| Crystal | Space group | Case | Functional | Remark | Result |
|---|---|---|---|---|---|
| Sn4CuPdNi2 | P-3m1, no. 164 | - | AM05 | - | density of electronic states g(E) within roughly 0.2 eV on either side of the Fermi level 0.497 states/eV per atom |
| LaCoGa2 | Cmcm | - | MS-PBEl | - | density of electronic states g(E) within roughly 0.2 eV on either side of the Fermi level 0.945 states/eV per atom |
| Cr2Sc2CSi2 | C2/m, no. 12 | - | DFT-LDA | - | density of electronic states g(E) within roughly 0.2 eV on either side of the Fermi level 0.400 states/eV per atom |
| SrPdIrAl5 | Imm2 | - | DFT-LDA | - | density of electronic states g(E) within roughly 0.2 eV on either side of the Fermi level 0.404 states/eV per atom |
| VIr2 | Cmcm | - | LDA (VWN) | - | density of electronic states g(E) within roughly 0.2 eV on either side of the Fermi level 0.966 states/eV per atom |
| AgAuTi | I4mm, no. 107 | - | DFT-LDA | - | density of electronic states g(E) within roughly 0.2 eV on either side of the Fermi level 0.753 states/eV per atom; Fermi-surface average of vF 1.432 10⁵ m/s; maximum local spin moment 0.000 μB |
| Ni2TiPdGe2 | P-6m2, no. 187 | on the lattice of PdCoNi2Ge2 | DFT (PBEsol) | - | density of electronic states g(E) within roughly 0.2 eV on either side of the Fermi level 0.668 states/eV per atom |
| ThCr2Si2-type BaRh2As2 | I4/mmm | -1% uniaxial strain along [001] | r2SCAN meta-GGA | - | density of electronic states g(E) within roughly 0.2 eV on either side of the Fermi level 0.687 states/eV per atom; energy relative to the unstrained structure 0.606 meV atom⁻¹; stress along the uniaxial loading direction (positive for tension) -0.674 GPa |
| Co3Pd | P63/mmc, no. 194 | spins parallel | DFT (PBEsol) | - | density of electronic states g(E) within roughly 0.2 eV on either side of the Fermi level 0.646 states/eV per atom; spin polarisation near the Fermi level -57.44 %; maximum local spin moment 1.830 μB |
| Pt3Mn2 | I4/mmm, no. 139 | - | revTPSS | not the ground state | density of electronic states g(E) within roughly 0.2 eV on either side of the Fermi level 0.578 states/eV per atom; spin polarisation near the Fermi level 25.43 %; maximum local spin moment 3.803 μB |
| VTiGe | I4/mmm, no. 139 | +4.5% shear strain between [100] and [001] | DFT (PBEsol) | - | density of electronic states g(E) within roughly 0.2 eV on either side of the Fermi level 0.588 states/eV per atom; energy relative to the unstrained structure 7.748 meV atom⁻¹; shearing stress (τ) 3.742 GPa |
| Zr2PtNi3Si4 | P-4m2 | - | vdW-DF2 | - | density of electronic states g(E) within roughly 0.2 eV on either side of the Fermi level 0.490 states/eV per atom |
| Co7Rh | P-6m2, no. 187 | +2.4% biaxial strain in the (11-20) plane | r2SCAN meta-GGA | - | density of electronic states g(E) within roughly 0.2 eV on either side of the Fermi level 0.828 states/eV per atom; spin polarisation near the Fermi level -66.60 %; maximum local spin moment 1.966 μB; energy relative to the unstrained structure 13.08 meV atom⁻¹; mean biaxial stress (tension positive) 7.913 GPa |
| ZnLiCa2Ba2 | Amm2, no. 38 | - | BEEF-vdW | - | density of electronic states g(E) within roughly 0.2 eV on either side of the Fermi level 1.065 states/eV per atom |
| GaNb3N | Cmcm, no. 63 | +1.6% biaxial strain in the (001) plane | optB88-vdW | - | density of electronic states g(E) within roughly 0.2 eV on either side of the Fermi level 0.487 states/eV per atom |
| VTiZrN3 | P3m1, no. 156 | +0.8% biaxial strain in the (0001) plane | revTPSS | - | density of electronic states g(E) within roughly 0.2 eV on either side of the Fermi level 0.529 states/eV per atom; energy relative to the unstrained structure 1.530 meV atom⁻¹; mean biaxial stress (tension positive) 3.561 GPa |
| MoTa4Zr | Amm2, no. 38 | +3% biaxial strain in the (010) plane | SCAN+rVV10 | - | density of electronic states g(E) within roughly 0.2 eV on either side of the Fermi level 1.171 states/eV per atom |
| Mn2GdSi2 | I4/mmm, no. 139 | +1.6% biaxial strain in the (001) plane, other dimensions held | PBEsol+SOC | - | density of electronic states g(E) within roughly 0.2 eV on either side of the Fermi level 0.574 states/eV per atom; maximum local spin moment 6.724 μB; max. abs. orbital moment on a single atom 0.030 μB |
| GaIr4La2Si3 | P-4m2, no. 115 | - | DFT-LDA | - | density of electronic states g(E) within roughly 0.2 eV on either side of the Fermi level 0.600 states/eV per atom |
| Ni8Pt | I4/mmm, no. 139 | - | HSE06 hybrid DFT | - | density of electronic states g(E) within roughly 0.2 eV on either side of the Fermi level 0.323 states/eV per atom; spin polarisation near the Fermi level -33.92 %; maximum local spin moment 1.092 μB |
| Pt3Ti2 | Cmcm, no. 63 | - | vdW-DF | - | density of electronic states g(E) within roughly 0.2 eV on either side of the Fermi level 0.645 states/eV per atom |
| RhNi5MnTa | Pmmm, no. 47 | +0.8% uniaxial strain along [010] | DFT (PBEsol) | - | density of electronic states g(E) within roughly 0.2 eV on either side of the Fermi level 0.758 states/eV per atom; spin polarisation near the Fermi level 7.95 %; maximum local spin moment 3.312 μB; energy relative to the unstrained structure 0.585 meV atom⁻¹; stress along the uniaxial loading direction (positive for tension) 2.172 GPa |
| LaPtPO | P4/nmm | on the lattice of LaPtAsO | LAK | - | density of electronic states g(E) within roughly 0.2 eV on either side of the Fermi level 0.295 states/eV per atom |
| MgGeBi2 | P4/mmm, no. 123 | on the lattice of MgSnBi2 | DFT (PBEsol) | doubtful | density of electronic states g(E) within roughly 0.2 eV on either side of the Fermi level 0.534 states/eV per atom; Fermi-surface average of vF 8.637 10⁵ m/s |
| Co2Pd7 | P-31m | - | r2SCAN meta-GGA | - | density of electronic states g(E) within roughly 0.2 eV on either side of the Fermi level 0.829 states/eV per atom; spin polarisation near the Fermi level -60.87 %; maximum local spin moment 2.217 μB |
| Sn2CdCa4 | R-3m, no. 166 | at 4 GPa | r2SCAN meta-GGA | - | density of electronic states g(E) within roughly 0.2 eV on either side of the Fermi level 0.207 states/eV per atom |
| ZnMgSi | P63/mmc, no. 194 | - | r2SCAN meta-GGA | - | density of electronic states g(E) within roughly 0.2 eV on either side of the Fermi level 0.124 states/eV per atom |
| GaB4NP4 | R3m, no. 160 | - | SCAN+rVV10 | - | density of electronic states g(E) within roughly 0.2 eV on either side of the Fermi level 0.111 states/eV per atom |
| ZrHfSbP | P-6m2, no. 187 | on the lattice of HfZrAsP | DFT-LDA | - | density of electronic states g(E) within roughly 0.2 eV on either side of the Fermi level 0.203 states/eV per atom |
| Ir4La2GeSi3 | P-4m2, no. 115 | - | DFT (PBEsol) | doubtful | density of electronic states g(E) within roughly 0.2 eV on either side of the Fermi level 0.569 states/eV per atom |
| Ni2IrTa | P4/mmm, no. 123 | on the lattice of TaCoNi2 | HSE12s | - | density of electronic states g(E) within roughly 0.2 eV on either side of the Fermi level 0.245 states/eV per atom; maximum local spin moment 0.029 μB |
| Ge2MnTe4 | R-3m, no. 166 | - | DFT-LDA | - | density of electronic states g(E) within roughly 0.2 eV on either side of the Fermi level 0.555 states/eV per atom; spin polarisation near the Fermi level 13.84 %; maximum local spin moment 3.264 μB |